Calculated properties

## CaIrGa₆ in P4/mmm, #123
HSE06 results
calculated band gap: 0.00 eV

## HfMn₂As₂ in I4/mmm, #139, -0.5% equibiaxial strain in (110)
HSE06 results
volume: 14.4 Å³/atom

## Hf2TiIrO8 in C2/m, -4.5% biaxial strain in the (001) plane
r2SCAN results
volume: 11.2 Å³/atom

## Hf₆AlGaP in P6̄, #174
MACE-MPA-0 (machine-learned potential) results
lowest optical phonon at the zone centre (negative if imaginary): 70.64 cm⁻¹

## Hf3Pt in Pm-3n
HSE06 results
lowest optical phonon at the zone centre (negative if imaginary): 76.38 cm⁻¹

## Cr3N2 in R-3c
PBEsol+DMFT results
largest lasting moment of a d shell in the paramagnet: 0.395 μB
largest instantaneous moment of a d shell: 2.002 μB
mass enhancement of the quasiparticles: 1.444

## Sr₃NiN₂O in P4/mmm, #123, constrained to the Ba₃NiN₂O lattice
LDA results
largest spin moment on one atom: 0.889 μB

## BaSn3O4 in P-62c
MACE-MPA-0 (machine-learned potential) results
lowest optical phonon at the zone centre (negative if imaginary): 50.79 cm⁻¹

## YSn₃ in P4/mmm, #123
PBEsol results
density of states within about 0.4 eV of the Fermi level: 0.504 states/eV per atom
highest zone-centre vibration of the computed cell: 153.2 cm⁻¹

## SrCoPdO₆ in P3̄1m, #162, -1% [0001] uniaxial strain
PBEsol results
remark: doubtful
energy relative to the unstrained cell: 0.410 meV/atom

## Cd2Mn2SeTe3 in P3m1
LDA results
net moment: 1.25 μB/atom

## Au₃Ag₂Zn in Cmmm, #65
r2SCAN results
density of states within about 0.4 eV of the Fermi level: 0.261 states/eV per atom

## In₂Sb₂Se₃Te₃ in Imm2, #44
OFR2 results
calculated band gap: 0.00 eV

## Y2Ag2Cd3 in C2/m, on the lattice of Y2Ag2Al3
r2SCAN+rVV10 results
density of states within about 0.2 eV of the Fermi level: 0.646 states/eV per atom

## RbTlSc₂S₄ in P6̄m2, #187
WC results
remark: doubtful: it includes the strain energy of another functional's geometry
energy of formation: -1.60 eV/atom

## Pd3V2S8 in P-3m1
HSE06+D3(BJ) results
mean electron mass: 0.83 m_e

## bcc Mo, -0.75% equibiaxial strain in (111)
PET-MAD-S 1.6 (machine-learned potential) results
energy relative to the unstrained cell: 1.844 meV/atom
mean in-plane stress, positive in tension: -2.506 GPa

## Ta4RuCo4Ni in P4/mmm
r2SCAN results
density of states within about 0.2 eV of the Fermi level: 0.589 states/eV per atom
spin polarisation near the Fermi level: 25.31 %
largest spin moment on one atom: 1.637 μB

## IrNiCu9Al in P3m1
HSE06 results
density of states within about 0.4 eV of the Fermi level: 0.316 states/eV per atom

## C₆H₆N₂O₅ in P2₁/c, #14, at 1 GPa
HSE06+D3 results
longest distance from N to its first shell of neighbours: 1.277 Å
change in volume: -5.948 %

## HfTa₃Si₂Ge₂ in Pm, #6
LAK results
density of states within about 0.2 eV of the Fermi level: 0.493 states/eV per atom

## Y2Ni2In in Immm
PBEsol results
energy of formation: -0.51 eV/atom

## rutile SnO₂ in P4₂/mnm, #136, strained +1.5% in shear between [110] and [001]
LAK results
energy relative to the unstrained cell: 0.867 meV/atom
shear stress: 1.522 GPa

## Ti₃Ni₄Ge₄ in Immm, #71
SCAN+rVV10 results
remark: doubtful: the average over energy may be far from the value at the Fermi level itself, and can even change the other way
density of states within about 0.4 eV of the Fermi level: 0.549 states/eV per atom

## Ba₄Sb₂S in I4/mmm, #139
AK13 results
mean electron mass: 0.52 m_e

## Fe₃Co₄Ni₅ in P4/mmm, #123
MACE-MPA-0 (machine-learned potential) results
lowest optical phonon at the zone centre (negative if imaginary): 101.9 cm⁻¹

## Ta₃Ni₄Cu in Pmmm, #47
MACE-MPA-0 (machine-learned potential) results
bulk modulus: 190 GPa

## SnGeSe₂ in Pm, #6, +1.5% strain along [010], no Poisson relaxation
r2SCAN+rVV10 results
hole mass (harmonic mean over directions): 0.356 m_e
energy relative to the unstrained cell: 1.272 meV/atom
uniaxial stress, positive in tension: 1.161 GPa

## Ba₃SrGe₂O₈ in Amm2, #38
PBEsol results
calculated band gap: 2.55 eV

## Mg5HgS4Se2 in P3m1, -1.5% biaxial strain in the (11-20) plane
r2SCAN results
hole mass (harmonic mean over directions): 0.537 m_e
median energy of the optical transitions: 6.836 eV
energy relative to the unstrained cell: 2.622 meV/atom
mean in-plane stress, positive in tension: -1.098 GPa

## Y2Ni6AlTl3 in C2/m, +1% biaxial strain in the (100) plane
r2SCAN results
density of states within about 0.4 eV of the Fermi level: 0.825 states/eV per atom
energy relative to the unstrained cell: 1.127 meV/atom
mean in-plane stress, positive in tension: 1.105 GPa

## Nb₈Ta₃AlMo₄ in Pm3̄m, #221
TPSS results
calculated band gap: 0.00 eV